DFT results

Crystal & System & Theory & Remark & Result \\
\hline
aminated m-HfO₂(001) with 3.8 bridging NH₂/nm² and 3.8 bridging OH/nm² & reaction O-H* + Ru(tmm)(CO)3 → O-Ru(CO)3(tmm·H)* (Ru(tmm)(CO)3 = tricarbonyl(trimethylenemethane)ruthenium), 1.06 nm² cell & HSE06-D3(BJ)//r²SCAN+rVV10 & not checked against measurements; the slab has a lower form & reaction energy (from the separated reactants to the adsorbed products) -0.68 eV \\
W(110) (clean surface) & reaction Mo(cht)(CO)3 → C10H7MoO3* + H* (by C-H scission; Mo(cht)(CO)3 = tricarbonyl(cycloheptatriene)molybdenum) at a full inhibitor layer of pyridine (bound by pyridine → C5H4N* + ½ H2; 4.7 per nm²), 1.48 nm² cell & r²SCAN+rVV10 & the inhibitors move aside, over an unknown barrier; the reference layer relaxed to a lower form & Bader charge of the reacting C atom at the transition state -0.19 e; Bader charge of the reacting H atom at the transition state -0.22 e \\
Ru(0001) (clean surface) & reaction Al(iBu)3 → Al(iBu)2* + iBu* (Al(iBu)3 = triisobutylaluminium) at a full inhibitor layer of aniline (bound by aniline → C6H6N* + ½ H2; 1.9 per nm²), less one molecule per cell,, 1.57 nm² cell, gas at 10 Pa & transition-state theory on rev-vdW-DF2//r²SCAN+rVV10 & not checked against measurements; from a constrained structure, not a true saddle; the product can fall back, so it assumes a further step that takes 1 s; with estimated vibrations & log10 of the net rate per site in s⁻¹, ignoring competing reactions (150 °C) 4.3; log10 of the net rate per site in s⁻¹, ignoring competing reactions (250 °C) 4.1; log10 of the net rate per site in s⁻¹, ignoring competing reactions (350 °C) 3.8 \\
amorphous SiO₂ with 4.1 OH/nm² & reaction O-H* + NiCp2 → O-Ni(C5H5)* + CpH (NiCp2 = bis(cyclopentadienyl)nickel) at a full inhibitor layer of (dimethylamino)trimethylsilane (bound by SiMe3(NMe2) + H* → SiC3H9* + C2H7N; 2.8 per nm²), less one molecule per cell,, 1.45 nm² cell, gas at 10 Pa & transition-state theory on optB88-vdW//r²SCAN+rVV10 & not checked against measurements; one patch of a glass that a learned potential made; the slab has a lower form; with estimated vibrations & log10 of the net rate per site in s⁻¹, ignoring competing reactions (150 °C) -4.7; log10 of the net rate per site in s⁻¹, ignoring competing reactions (250 °C) -3.9; log10 of the net rate per site in s⁻¹, ignoring competing reactions (350 °C) -3.3 \\
clean TiN(100) surface & MoO2Cl2 adsorbed on a full inhibitor layer of methanethiol (bound by MeSH → CH3S* + ½ H2; 6.2 per nm²), 1.78 nm² cell & transition-state theory on r²SCAN+rVV10 & not checked against measurements; it binds more strongly between the inhibitors; its electronic state is in doubt; rates may be too high at low temperature; with estimated vibrations & log10 of the rate constant of molecular desorption in s⁻¹ (250 °C) 12.3 \\
Cu(111) (clean surface) & reaction Ru(chd)(CO)3 → Ru(chd)(CO)2* + CO* (Ru(chd)(CO)3 = tricarbonyl(1,3-cyclohexadiene)ruthenium) at a full inhibitor layer of acetic acid (bound by AcOH → C2H3O2* + ½ H2; 6.7 per nm²), less one molecule per cell,, 1.48 nm² cell, gas at 10 Pa & transition-state theory on rev-vdW-DF2//r²SCAN+rVV10 & not checked against measurements; an unconfirmed saddle; the product can fall back, so it assumes a further step that takes 1 s; with estimated vibrations & log10 of the net rate per site in s⁻¹, ignoring competing reactions (150 °C) -20.9; log10 of the net rate per site in s⁻¹, ignoring competing reactions (250 °C) -19.6; log10 of the net rate per site in s⁻¹, ignoring competing reactions (350 °C) -18.8 \\
Mo(110) (clean surface) & reaction InCp → C5H4In* + H* (by C-H scission; InCp = (cyclopentadienyl)indium) at a full inhibitor layer of (dimethylamino)trimethylsilane (bound by SiMe3(NMe2) → SiC5H14N* + ½ H2; 2.0 per nm²), 1.54 nm² cell, gas at 10 Pa & transition-state theory on rev-vdW-DF2//r²SCAN+rVV10 & not checked against measurements; a higher saddle may lie on the way; from a constrained structure, not a true saddle; the inhibitors move aside, over an unknown barrier; the top may be a constrained point on the way into the layer; with estimated vibrations & log10 of the net rate per site in s⁻¹, ignoring competing reactions (150 °C) -2.9; log10 of the net rate per site in s⁻¹, ignoring competing reactions (250 °C) -2.3; log10 of the net rate per site in s⁻¹, ignoring competing reactions (350 °C) -1.9 \\